Relaxed structures from a DFT study of Si on C's site at the Si core of the basal 90° Shockley partial in SiC (P63mc)

They can include metastable forms and reference structures, such as a clean host or a free molecule. Learned potentials proposed many of the starting structures, and made any amorphous part.

The defect in the dipole's cell (C447Si449), relaxed in r2SCAN:
896
Lattice="19.5304 -20.1947 -1.4829 17.7455 20.1947 1.5496 0 0 12.3107" pbc="T T T"
C 7.013 -2.979 -0.085
Si 5.335 -2.252 -0.105
C 19.102 -17.967 -0.037
Si 20.9 -17.343 -0.037
C 15.689 -15.422 -0.016
C 20.982 -15.45 -0.012
Si 17.462 -14.8 -0.01
Si 22.774 -14.826 -0.005
C 17.499 -12.907 0.012
C 22.811 -12.921 0.022
Si 15.737 -12.276 0.014
Si 21.039 -12.286 0.02
Si 26.382 -12.315 0.043
C 10.434 -10.416 0.024
C 15.736 -10.397 0.033
C 21.048 -10.391 0.04
C 26.384 -10.396 0.046
Si 13.964 -9.78 0.033
Si 19.27 -9.761 0.041
Si 24.609 -9.747 0.046
C 8.652 -7.952 0.006
Si 10.423 -7.358 0.038
C 31.809 -5.308 0.025
Si 6.938 -4.852 -0.034
Si 28.174 -4.571 0.035
C 33.732 -2.799 -0.011
C 28.165 -2.597 0.001
Si 31.964 -2.14 -0.026
C 13.941 -7.902 0.052
C 19.248 -7.865 0.061
C 24.609 -7.83 0.064
C 29.968 -7.821 0.051
Si 15.696 -7.261 0.061
Si 21.019 -7.231 0.067
Si 26.392 -7.175 0.065
C 10.414 -5.51 0.062
C 15.644 -5.378 0.086
C 20.966 -5.34 0.089
C 26.379 -5.253 0.08
Si 12.14 -4.822 0.085
Si 17.391 -4.731 0.092
Si 22.735 -4.693 0.096
C 12.084 -2.938 0.133
C 17.276 -2.84 0.116
C 22.619 -2.8 0.126
Si 15.481 -2.225 0.126
Si 20.792 -2.189 0.121
Si 26.222 -2.074 0.132
C 20.576 -0.306 0.14
Si 18.771 0.318 0.13
Si 10.322 -2.41 0.157
C 15.255 -0.341 0.154
Si 13.428 0.273 0.199
Si 24.047 0.369 0.196
C 25.841 -0.219 0.301
C 9.897 -0.576 0.452
C 8.31 -0.559 1.099
C 29.619 -0.189 1.302
C 4.439 -2.873 1.446
Si 7.892 -2.392 1.441
Si 2.716 -2.209 1.448
C 2.932 -0.315 1.408
Si 4.76 0.294 1.362
Si 31.41 0.391 1.424
C 4.937 2.185 1.427
Si 6.776 2.767 1.437
Si 18.244 -17.33 1.504
C 23.655 -15.47 1.53
C 18.327 -15.439 1.525
Si 14.833 -14.775 1.527
Si 20.109 -14.811 1.53
C 14.858 -12.893 1.549
Si 7.771 -7.35 1.538
C 7.782 -5.495 1.52
C 30.995 -2.748 1.526
Si 34.668 -2.178 1.523
Si 29.204 -2.044 1.499
C 34.879 -0.285 1.486
Si 36.683 0.337 1.498
C 31.586 2.279 1.497
Si 33.359 2.885 1.51
Si 28.166 3.022 1.525
C 6.817 4.675 1.493
C 28.18 4.87 1.54
Si 29.949 5.452 1.538
C 12.199 9.781 1.549
Si 10.419 10.44 1.541
Si 15.778 10.41 1.517
Si 21.113 10.398 1.549
C 15.803 12.317 1.522
C 21.111 12.286 1.531
Si 17.591 12.937 1.524
Si 22.88 12.889 1.534
Si 12.238 12.981 1.527
C 17.646 14.831 1.503
C 22.913 14.766 1.51
Si 14.094 15.501 1.498
Si 19.438 15.456 1.499
C 19.555 17.354 1.467
Si 17.812 18.002 1.467
C 20.15 -12.913 1.554
C 25.484 -12.945 1.576
Si 13.093 -12.272 1.551
Si 18.382 -12.283 1.555
Si 23.709 -12.295 1.566
C 13.09 -10.406 1.568
C 18.387 -10.394 1.575
C 23.719 -10.389 1.582
Si 11.317 -9.807 1.566
Si 16.613 -9.766 1.576
Si 21.937 -9.755 1.583
Si 27.27 -9.746 1.585
C 11.304 -7.946 1.577
C 16.587 -7.877 1.597
C 21.924 -7.851 1.602
C 27.286 -7.816 1.599
Si 13.055 -7.3 1.593
Si 18.35 -7.244 1.603
Si 23.702 -7.209 1.607
Si 29.069 -7.164 1.585
C 13.02 -5.427 1.62
C 18.294 -5.357 1.626
C 23.662 -5.31 1.628
C 29.087 -5.229 1.574
Si 9.544 -4.919 1.602
Si 14.752 -4.756 1.63
Si 20.052 -4.716 1.632
Si 25.442 -4.644 1.631
Si 30.918 -4.646 1.558
C 10.509 2.082 1.649
C 15.942 2.19 1.648
C 21.252 2.227 1.647
C 26.431 2.39 1.638
Si 12.304 2.764 1.648
Si 17.704 2.831 1.64
Si 22.989 2.875 1.646
C 12.236 4.667 1.604
C 17.618 4.722 1.611
C 22.925 4.759 1.61
Si 8.622 5.285 1.56
Si 14.02 5.324 1.602
Si 19.382 5.363 1.608
Si 24.667 5.43 1.596
C 8.628 7.217 1.552
C 13.99 7.234 1.577
C 19.344 7.257 1.584
C 24.65 7.3 1.577
C 29.957 7.32 1.559
Si 12.201 7.864 1.57
Si 17.563 7.88 1.578
Si 22.878 7.894 1.579
Si 28.183 7.921 1.563
C 17.562 9.775 1.552
C 22.875 9.766 1.559
Si 26.405 10.38 1.566
C 9.558 -3.089 1.666
C 14.651 -2.864 1.663
C 19.933 -2.824 1.656
C 25.348 -2.745 1.669
Si 12.868 -2.265 1.682
Si 18.125 -2.206 1.656
Si 23.485 -2.157 1.67
C 17.921 -0.323 1.67
C 23.219 -0.279 1.722
Si 16.108 0.3 1.682
Si 21.419 0.336 1.683
C 12.577 -0.383 1.764
Si 10.705 0.182 1.892
Si 26.623 0.545 1.883
Si 7.492 0.206 2.746
Si 28.831 0.552 2.807
C 5.62 -0.359 2.873
C 19.102 -17.966 3.04
Si 20.9 -17.343 3.04
Si 6.938 -4.852 3.044
C 7.013 -2.979 2.993
Si 5.335 -2.252 2.973
C 32.236 -0.257 2.976
Si 2.074 0.324 2.956
Si 34.035 0.354 3.02
C 7.683 2.104 2.966
C 2.24 2.215 2.979
C 34.204 2.243 3.046
C 29.008 2.397 3.042
Si 4.054 2.827 2.975
Si 30.767 2.946 3.043
Si 5.927 5.333 3.033
C 14.882 9.774 3.025
Si 14.92 12.978 3.046
C 20.295 14.813 3.042
C 14.972 14.866 3.035
Si 22.075 15.425 3.039
Si 16.781 15.478 3.036
C 16.895 17.373 3.011
C 15.689 -15.423 3.062
C 20.982 -15.45 3.065
Si 17.462 -14.8 3.067
Si 22.774 -14.826 3.072
C 17.499 -12.907 3.09
C 22.812 -12.921 3.099
Si 15.737 -12.276 3.091
Si 21.04 -12.286 3.098
Si 26.383 -12.314 3.122
C 10.433 -10.416 3.102
C 15.736 -10.397 3.111
C 21.049 -10.391 3.117
C 26.388 -10.395 3.127
Si 13.964 -9.78 3.111
Si 19.27 -9.761 3.118
Si 24.611 -9.747 3.126
C 8.651 -7.952 3.083
C 13.942 -7.902 3.13
C 19.248 -7.864 3.139
C 24.61 -7.83 3.142
C 29.957 -7.819 3.123
Si 10.423 -7.358 3.115
Si 15.696 -7.261 3.139
Si 21.019 -7.231 3.144
Si 26.392 -7.175 3.143
C 10.414 -5.509 3.139
C 31.804 -5.294 3.097
Si 28.175 -4.571 3.113
C 33.735 -2.803 3.069
C 28.166 -2.597 3.079
Si 31.965 -2.143 3.053
Si 9.541 2.688 3.139
C 9.523 4.623 3.117
C 14.941 4.685 3.139
C 20.281 4.734 3.15
C 25.548 4.831 3.136
C 30.812 4.818 3.071
Si 11.314 5.29 3.131
Si 16.711 5.342 3.146
Si 22.035 5.379 3.145
Si 27.302 5.467 3.09
C 11.3 7.216 3.107
C 16.673 7.246 3.121
C 22.005 7.265 3.121
C 27.299 7.326 3.1
Si 9.52 7.864 3.09
Si 14.886 7.865 3.111
Si 20.231 7.882 3.116
Si 25.525 7.912 3.113
C 9.503 9.788 3.066
C 20.244 9.766 3.084
C 25.519 9.772 3.106
Si 13.099 10.429 3.082
Si 18.489 10.406 3.07
Si 23.747 10.386 3.099
C 13.127 12.344 3.072
C 18.473 12.306 3.063
C 23.745 12.259 3.079
Si 20.247 12.924 3.065
C 15.644 -5.378 3.164
C 20.966 -5.34 3.166
C 26.38 -5.254 3.158
Si 12.14 -4.822 3.163
Si 17.391 -4.731 3.169
Si 22.735 -4.693 3.173
C 12.084 -2.938 3.211
C 17.277 -2.839 3.194
C 22.619 -2.8 3.204
Si 10.321 -2.411 3.234
Si 15.481 -2.224 3.203
Si 20.792 -2.19 3.198
Si 26.222 -2.074 3.21
C 15.255 -0.34 3.23
C 20.577 -0.307 3.217
Si 18.771 0.316 3.206
C 13.245 2.161 3.199
C 18.61 2.205 3.181
C 23.868 2.259 3.191
Si 15.023 2.8 3.18
Si 20.359 2.847 3.18
Si 25.571 2.97 3.175
Si 13.427 0.271 3.276
Si 24.046 0.369 3.274
C 25.84 -0.219 3.379
C 9.897 -0.578 3.528
C 8.31 -0.559 4.177
C 29.619 -0.19 4.38
Si 4.76 0.295 4.44
Si 15.9 10.497 4.425
C 4.439 -2.873 4.524
Si 7.891 -2.392 4.519
Si 2.717 -2.207 4.526
C 2.933 -0.313 4.487
Si 31.41 0.39 4.501
C 4.937 2.185 4.505
Si 6.776 2.768 4.514
C 19.558 17.359 4.545
Si 17.812 18.002 4.545
C 18.007 19.896 4.519
Si 18.244 -17.33 4.582
C 23.655 -15.47 4.607
C 18.327 -15.439 4.603
Si 14.833 -14.775 4.604
Si 20.109 -14.811 4.608
C 14.858 -12.893 4.626
C 20.15 -12.912 4.632
Si 13.093 -12.272 4.628
Si 18.382 -12.283 4.633
Si 23.709 -12.294 4.644
C 13.09 -10.406 4.645
Si 11.316 -9.807 4.643
Si 7.771 -7.351 4.615
C 7.782 -5.495 4.598
Si 30.919 -4.647 4.64
C 30.995 -2.749 4.606
Si 34.669 -2.177 4.601
Si 29.205 -2.045 4.577
C 34.88 -0.285 4.564
Si 36.684 0.337 4.575
C 31.586 2.278 4.574
Si 33.36 2.885 4.587
Si 28.166 3.022 4.602
C 6.817 4.676 4.571
C 28.18 4.87 4.618
Si 8.623 5.286 4.638
Si 29.949 5.452 4.615
C 8.631 7.219 4.632
C 13.967 7.166 4.619
C 29.956 7.32 4.636
Si 12.193 7.856 4.645
Si 28.183 7.921 4.64
C 12.133 9.78 4.588
C 17.624 9.773 4.597
C 22.868 9.766 4.64
Si 10.381 10.44 4.595
Si 21.102 10.398 4.632
Si 26.403 10.38 4.644
C 21.106 12.286 4.611
C 15.827 12.377 4.568
Si 22.877 12.888 4.612
Si 12.221 13.007 4.595
Si 17.606 12.964 4.594
C 17.656 14.847 4.579
C 22.912 14.765 4.588
Si 14.097 15.495 4.579
Si 19.444 15.464 4.576
C 25.484 -12.945 4.654
C 18.387 -10.394 4.653
C 23.719 -10.389 4.661
Si 16.613 -9.766 4.654
Si 21.938 -9.755 4.661
Si 27.276 -9.745 4.672
C 11.304 -7.946 4.655
C 16.587 -7.876 4.674
C 21.924 -7.851 4.68
C 27.287 -7.816 4.679
Si 13.055 -7.3 4.67
Si 18.35 -7.244 4.681
Si 23.702 -7.209 4.685
Si 29.069 -7.166 4.667
C 13.02 -5.427 4.698
C 18.294 -5.357 4.704
C 23.662 -5.31 4.706
C 29.088 -5.23 4.654
Si 9.544 -4.919 4.68
Si 14.752 -4.756 4.707
Si 20.052 -4.716 4.71
Si 25.442 -4.644 4.709
C 9.558 -3.089 4.744
C 14.651 -2.864 4.74
C 19.933 -2.823 4.734
C 25.349 -2.745 4.746
Si 18.125 -2.206 4.734
Si 23.485 -2.157 4.747
C 17.921 -0.322 4.748
C 10.504 2.075 4.726
C 15.94 2.19 4.728
C 21.251 2.227 4.724
C 26.431 2.39 4.716
Si 12.297 2.751 4.726
Si 17.706 2.82 4.714
Si 22.988 2.875 4.724
C 12.223 4.647 4.68
C 17.625 4.702 4.681
C 22.924 4.759 4.689
Si 14.005 5.281 4.656
Si 19.385 5.359 4.684
Si 24.666 5.43 4.674
C 19.349 7.254 4.658
C 24.648 7.3 4.656
Si 17.568 7.873 4.652
Si 22.875 7.893 4.657
Si 12.868 -2.265 4.76
C 12.576 -0.384 4.842
C 23.218 -0.279 4.799
Si 16.107 0.299 4.761
Si 21.419 0.336 4.761
Si 10.702 0.179 4.97
Si 26.623 0.545 4.961
Si 7.492 0.206 5.824
Si 28.831 0.552 5.884
C 5.62 -0.359 5.951
Si 2.074 0.324 6.034
C 7.682 2.104 6.044
C 19.102 -17.967 6.118
Si 20.9 -17.343 6.118
C 15.689 -15.422 6.139
C 20.982 -15.45 6.143
Si 17.462 -14.8 6.145
Si 6.938 -4.852 6.122
C 7.013 -2.979 6.071
C 33.735 -2.803 6.145
Si 5.335 -2.252 6.051
Si 31.965 -2.143 6.132
C 32.236 -0.257 6.054
Si 34.035 0.354 6.098
C 2.24 2.215 6.058
C 34.205 2.243 6.124
C 29.008 2.398 6.119
Si 4.054 2.827 6.053
Si 30.767 2.946 6.121
C 30.812 4.818 6.149
Si 5.928 5.333 6.111
C 18.459 12.313 6.147
C 13.078 12.394 6.146
Si 14.921 12.934 6.142
Si 20.241 12.923 6.145
C 14.975 14.842 6.122
C 20.295 14.813 6.121
Si 22.075 15.425 6.118
Si 16.781 15.474 6.116
C 16.895 17.371 6.09
Si 22.774 -14.826 6.15
C 17.499 -12.907 6.167
C 22.812 -12.921 6.177
Si 15.737 -12.276 6.169
Si 21.04 -12.286 6.175
Si 26.383 -12.314 6.201
C 10.433 -10.416 6.179
C 15.736 -10.397 6.188
C 21.049 -10.391 6.195
C 26.388 -10.395 6.209
Si 13.964 -9.78 6.188
Si 19.27 -9.761 6.196
Si 24.611 -9.747 6.205
C 8.651 -7.952 6.16
C 13.942 -7.902 6.207
C 19.248 -7.864 6.216
C 24.61 -7.83 6.221
C 29.958 -7.818 6.212
Si 10.423 -7.358 6.193
Si 15.696 -7.261 6.216
Si 21.019 -7.231 6.222
Si 26.392 -7.175 6.223
C 10.414 -5.509 6.217
C 15.644 -5.378 6.242
C 20.966 -5.34 6.244
C 26.38 -5.254 6.237
C 31.804 -5.293 6.189
Si 12.14 -4.822 6.241
Si 17.391 -4.73 6.247
Si 28.175 -4.571 6.192
C 28.166 -2.597 6.157
Si 9.541 2.687 6.217
C 9.524 4.623 6.196
C 14.935 4.696 6.227
C 20.279 4.733 6.23
C 25.547 4.831 6.214
Si 11.317 5.285 6.211
Si 16.74 5.303 6.224
Si 22.033 5.38 6.224
Si 27.302 5.467 6.168
C 11.305 7.214 6.188
C 16.718 7.182 6.2
C 22.001 7.267 6.2
C 27.298 7.326 6.177
Si 14.886 7.591 6.197
Si 9.523 7.866 6.172
Si 20.225 7.883 6.197
Si 25.524 7.912 6.19
C 9.519 9.792 6.161
Si 14.876 9.75 6.169
C 20.22 9.769 6.176
C 25.518 9.773 6.184
Si 18.452 10.415 6.169
Si 23.746 10.386 6.177
Si 12.857 10.508 6.164
C 23.744 12.259 6.157
Si 22.735 -4.693 6.251
C 12.084 -2.938 6.289
C 17.277 -2.839 6.272
C 22.619 -2.8 6.281
Si 10.321 -2.412 6.312
Si 15.481 -2.225 6.281
Si 20.792 -2.19 6.276
Si 26.222 -2.074 6.288
C 15.255 -0.341 6.309
C 20.577 -0.307 6.295
Si 18.771 0.316 6.286
C 13.243 2.159 6.278
C 18.608 2.206 6.262
C 23.868 2.259 6.269
Si 15.02 2.803 6.262
Si 20.358 2.847 6.259
Si 25.57 2.97 6.253
Si 13.427 0.269 6.354
Si 24.046 0.369 6.352
C 25.841 -0.219 6.457
C 9.897 -0.579 6.607
C 8.31 -0.56 7.255
C 29.619 -0.19 7.457
Si 4.76 0.294 7.518
C 4.439 -2.873 7.602
Si 7.891 -2.392 7.597
Si 2.716 -2.209 7.605
C 2.932 -0.314 7.565
C 34.879 -0.285 7.642
Si 31.41 0.391 7.579
C 4.937 2.185 7.583
Si 6.776 2.768 7.593
C 6.817 4.676 7.649
C 19.558 17.359 7.622
Si 17.812 18.002 7.623
C 18.007 19.896 7.596
Si 18.244 -17.33 7.659
C 23.655 -15.47 7.685
C 18.327 -15.439 7.68
Si 14.833 -14.775 7.682
Si 20.109 -14.811 7.686
C 14.858 -12.893 7.704
C 20.15 -12.912 7.709
C 25.484 -12.945 7.732
Si 13.093 -12.272 7.706
Si 18.382 -12.283 7.71
Si 23.709 -12.295 7.722
C 13.09 -10.406 7.723
C 18.387 -10.394 7.73
C 23.719 -10.389 7.739
Si 11.317 -9.807 7.721
Si 16.613 -9.766 7.731
Si 21.937 -9.755 7.739
C 11.304 -7.946 7.732
Si 7.771 -7.351 7.693
Si 13.055 -7.3 7.748
Si 29.069 -7.164 7.749
C 7.782 -5.495 7.676
C 29.087 -5.229 7.734
Si 30.918 -4.645 7.723
C 30.995 -2.748 7.687
Si 34.668 -2.178 7.679
Si 29.204 -2.044 7.656
Si 36.683 0.337 7.653
C 31.586 2.279 7.652
Si 33.359 2.885 7.665
Si 28.166 3.022 7.68
C 28.18 4.87 7.696
Si 8.623 5.286 7.717
Si 29.949 5.452 7.693
C 8.631 7.219 7.711
C 19.349 7.254 7.743
C 24.648 7.3 7.733
C 29.956 7.32 7.714
Si 12.193 7.857 7.728
Si 17.568 7.872 7.74
Si 22.875 7.893 7.735
Si 28.183 7.921 7.718
C 12.133 9.781 7.745
C 17.623 9.772 7.749
C 22.867 9.766 7.718
Si 10.38 10.44 7.725
Si 21.102 10.397 7.713
Si 26.403 10.38 7.721
C 21.106 12.286 7.689
C 15.827 12.375 7.723
Si 22.877 12.888 7.69
Si 12.222 13.008 7.693
Si 17.606 12.963 7.691
C 17.656 14.847 7.661
C 22.912 14.765 7.666
Si 14.097 15.495 7.657
Si 19.444 15.464 7.655
Si 27.27 -9.746 7.758
C 16.587 -7.876 7.752
C 21.924 -7.851 7.758
C 27.286 -7.816 7.76
Si 18.35 -7.244 7.758
Si 23.702 -7.209 7.763
C 13.02 -5.427 7.775
C 18.294 -5.357 7.781
C 23.662 -5.31 7.784
Si 9.544 -4.919 7.758
Si 14.752 -4.756 7.785
Si 20.052 -4.716 7.787
Si 25.442 -4.644 7.787
C 9.558 -3.089 7.822
C 14.651 -2.864 7.818
C 19.933 -2.823 7.812
C 25.348 -2.745 7.824
Si 12.868 -2.265 7.838
Si 18.125 -2.206 7.812
Si 23.485 -2.157 7.825
C 17.921 -0.322 7.827
Si 16.107 0.3 7.839
Si 21.418 0.336 7.839
C 10.504 2.075 7.804
C 15.94 2.191 7.808
C 21.251 2.227 7.803
C 26.431 2.39 7.793
Si 12.297 2.751 7.804
Si 17.706 2.82 7.802
Si 22.988 2.875 7.801
C 12.223 4.647 7.762
C 17.625 4.703 7.777
C 22.924 4.759 7.766
Si 14.006 5.28 7.785
Si 19.386 5.359 7.766
Si 24.666 5.43 7.752
C 13.967 7.166 7.775
C 12.576 -0.384 7.92
C 23.218 -0.279 7.877
Si 15.9 10.496 7.908
Si 10.702 0.179 8.048
Si 26.623 0.545 8.039
Si 7.493 0.206 8.902
C 5.621 -0.359 9.029
Si 28.831 0.552 8.962
C 7.013 -2.979 9.148
Si 5.335 -2.252 9.128
C 32.236 -0.255 9.132
Si 2.074 0.324 9.112
C 7.683 2.104 9.122
C 2.24 2.215 9.135
Si 4.054 2.827 9.13
C 19.102 -17.966 9.196
Si 20.9 -17.343 9.196
C 15.689 -15.422 9.217
C 20.982 -15.45 9.221
Si 17.462 -14.8 9.223
Si 22.774 -14.826 9.228
C 17.499 -12.907 9.245
Si 15.737 -12.276 9.246
C 8.652 -7.952 9.238
Si 6.938 -4.852 9.2
C 33.732 -2.798 9.226
C 28.165 -2.597 9.235
Si 31.964 -2.14 9.211
Si 34.035 0.355 9.175
C 34.205 2.244 9.201
C 29.008 2.397 9.197
Si 30.767 2.946 9.198
C 30.812 4.819 9.226
Si 5.927 5.333 9.189
Si 27.302 5.467 9.246
Si 13.099 10.428 9.246
C 13.127 12.344 9.221
C 18.473 12.305 9.23
C 23.745 12.259 9.234
Si 20.246 12.924 9.226
Si 14.92 12.978 9.237
C 20.295 14.813 9.199
C 14.972 14.866 9.207
Si 22.075 15.425 9.196
Si 16.78 15.478 9.196
C 16.895 17.373 9.169
C 22.811 -12.921 9.254
Si 21.039 -12.286 9.253
Si 26.382 -12.314 9.28
C 10.434 -10.416 9.256
C 15.736 -10.397 9.266
C 21.048 -10.391 9.272
C 26.383 -10.396 9.289
Si 13.964 -9.78 9.266
Si 19.27 -9.761 9.274
Si 24.609 -9.747 9.284
C 13.941 -7.902 9.285
C 19.248 -7.864 9.294
C 24.609 -7.83 9.299
C 29.968 -7.821 9.285
Si 10.423 -7.358 9.271
Si 15.696 -7.261 9.294
Si 21.019 -7.231 9.3
Si 26.392 -7.175 9.301
C 10.414 -5.509 9.295
C 15.644 -5.378 9.319
C 20.966 -5.34 9.322
C 26.379 -5.253 9.315
C 31.809 -5.308 9.261
Si 12.14 -4.822 9.318
Si 17.391 -4.73 9.325
Si 22.735 -4.693 9.329
Si 28.174 -4.571 9.27
C 17.277 -2.839 9.35
C 18.609 2.206 9.343
C 23.868 2.26 9.346
Si 9.542 2.689 9.295
Si 15.023 2.801 9.345
Si 20.359 2.847 9.337
Si 25.571 2.97 9.33
C 9.523 4.623 9.275
C 14.941 4.686 9.316
C 20.281 4.734 9.309
C 25.548 4.831 9.291
Si 11.315 5.29 9.291
Si 16.711 5.342 9.302
Si 22.035 5.379 9.302
C 11.301 7.216 9.269
C 16.673 7.246 9.278
C 22.005 7.265 9.279
C 27.299 7.327 9.255
Si 9.52 7.864 9.254
Si 14.886 7.865 9.276
Si 20.232 7.882 9.278
Si 25.525 7.912 9.268
C 9.503 9.788 9.255
C 14.881 9.773 9.316
C 20.243 9.766 9.268
C 25.519 9.772 9.261
Si 18.488 10.405 9.269
Si 23.747 10.386 9.255
C 12.084 -2.937 9.367
C 22.619 -2.8 9.359
Si 10.321 -2.41 9.39
Si 15.481 -2.224 9.359
Si 20.792 -2.19 9.354
Si 26.222 -2.074 9.366
C 15.255 -0.34 9.387
C 20.577 -0.307 9.374
Si 13.427 0.271 9.433
Si 18.771 0.316 9.365
Si 24.046 0.369 9.429
C 13.245 2.161 9.356
C 25.84 -0.219 9.535
C 9.897 -0.577 9.686
C 8.311 -0.559 10.333
C 29.62 -0.19 10.535
C 2.932 -0.316 10.642
Si 4.76 0.294 10.596
Si 18.244 -17.33 10.737
C 4.438 -2.873 10.679
Si 7.892 -2.392 10.674
Si 2.715 -2.211 10.681
Si 29.205 -2.046 10.733
C 34.88 -0.284 10.719
Si 36.684 0.338 10.731
Si 31.41 0.392 10.657
C 4.936 2.184 10.661
C 31.585 2.279 10.729
Si 6.776 2.767 10.67
Si 33.359 2.885 10.742
C 6.816 4.675 10.727
C 17.646 14.831 10.737
C 22.913 14.765 10.744
Si 14.094 15.502 10.739
Si 19.438 15.456 10.732
C 19.555 17.354 10.7
Si 17.812 18.002 10.701
C 18.007 19.896 10.674
C 23.654 -15.471 10.763
C 18.327 -15.439 10.758
Si 14.833 -14.775 10.76
Si 20.109 -14.811 10.763
C 14.858 -12.893 10.782
C 20.15 -12.912 10.787
C 25.482 -12.946 10.809
Si 13.093 -12.272 10.784
Si 18.382 -12.283 10.788
Si 23.707 -12.295 10.799
C 13.09 -10.406 10.801
C 18.387 -10.394 10.808
C 23.715 -10.389 10.816
Si 11.316 -9.807 10.799
Si 16.613 -9.766 10.809
Si 21.935 -9.755 10.816
Si 27.282 -9.746 10.827
C 11.304 -7.946 10.81
C 16.587 -7.877 10.83
C 21.923 -7.851 10.835
C 27.291 -7.816 10.835
Si 7.773 -7.35 10.771
Si 13.055 -7.3 10.826
Si 18.35 -7.244 10.836
Si 23.701 -7.209 10.84
Si 29.075 -7.167 10.822
C 7.783 -5.495 10.754
C 29.088 -5.231 10.81
Si 9.545 -4.919 10.835
Si 30.92 -4.653 10.796
C 30.995 -2.752 10.762
Si 34.668 -2.176 10.756
Si 28.166 3.022 10.757
C 12.236 4.667 10.838
C 17.618 4.722 10.847
C 22.925 4.759 10.845
C 28.18 4.87 10.773
Si 8.622 5.285 10.795
Si 14.02 5.324 10.84
Si 19.383 5.363 10.842
Si 24.667 5.43 10.83
Si 29.949 5.452 10.771
C 8.628 7.217 10.79
C 13.99 7.233 10.816
C 19.344 7.257 10.818
C 24.65 7.3 10.812
C 29.957 7.32 10.791
Si 12.201 7.863 10.803
Si 17.563 7.88 10.813
Si 22.878 7.894 10.814
Si 28.183 7.921 10.795
C 12.199 9.781 10.785
C 17.561 9.774 10.795
C 22.875 9.766 10.8
Si 10.419 10.439 10.779
Si 15.778 10.409 10.817
Si 21.113 10.398 10.796
Si 26.405 10.38 10.798
C 15.803 12.317 10.769
C 21.111 12.286 10.769
Si 17.591 12.937 10.762
Si 22.88 12.889 10.769
Si 12.239 12.981 10.761
C 13.02 -5.427 10.853
C 18.294 -5.357 10.859
C 23.661 -5.31 10.861
Si 14.752 -4.756 10.863
Si 20.052 -4.716 10.865
Si 25.441 -4.644 10.864
C 9.558 -3.089 10.9
C 14.651 -2.864 10.896
C 19.933 -2.823 10.89
C 25.348 -2.744 10.902
Si 12.868 -2.264 10.916
Si 18.125 -2.206 10.89
Si 23.484 -2.157 10.903
C 17.921 -0.323 10.905
Si 16.108 0.3 10.918
Si 21.419 0.336 10.916
C 10.509 2.082 10.882
C 15.942 2.191 10.887
C 21.252 2.227 10.881
C 26.431 2.39 10.871
Si 12.304 2.764 10.881
Si 17.703 2.831 10.876
Si 22.989 2.875 10.879
C 12.577 -0.383 10.998
C 23.219 -0.279 10.955
Si 10.705 0.182 11.125
Si 26.623 0.545 11.116
Si 7.493 0.207 11.979
Si 28.831 0.552 12.039
C 5.621 -0.359 12.106
C 32.236 -0.255 12.209
Si 2.073 0.324 12.189
C 7.684 2.104 12.2
C 2.239 2.215 12.213
Si 4.054 2.827 12.208
C 16.894 17.37 12.245
Si 34.035 0.354 12.253
C 34.204 2.243 12.279
C 29.008 2.397 12.274
Si 30.767 2.946 12.276
C 30.812 4.819 12.304
Si 5.926 5.332 12.266
Si 27.303 5.466 12.323
C 11.307 7.22 12.344
C 27.3 7.326 12.333
Si 9.525 7.865 12.327
Si 14.884 7.87 12.349
Si 25.527 7.912 12.346
C 9.527 9.789 12.316
C 14.879 9.77 12.326
C 20.222 9.769 12.331
C 25.524 9.772 12.339
Si 13.101 10.418 12.319
Si 18.453 10.406 12.325
Si 23.755 10.386 12.332
C 13.126 12.334 12.302
C 18.466 12.303 12.302
C 23.748 12.26 12.312
Si 20.243 12.922 12.301
Si 14.919 12.955 12.297
C 20.293 14.811 12.276
C 14.973 14.852 12.277
Si 22.074 15.424 12.273
Si 16.778 15.472 12.272
C 13.246 2.165 12.433
C 18.608 2.211 12.417
C 23.868 2.259 12.424
Si 9.543 2.69 12.372
Si 15.021 2.811 12.418
Si 20.359 2.849 12.414
Si 25.571 2.97 12.408
C 9.526 4.624 12.351
C 14.938 4.704 12.383
C 20.279 4.736 12.385
C 25.548 4.831 12.369
Si 11.319 5.295 12.366
Si 16.711 5.35 12.379
Si 22.034 5.38 12.379
C 16.673 7.251 12.355
C 22.002 7.267 12.356
Si 20.227 7.884 12.352
C 18.007 19.896 13.751
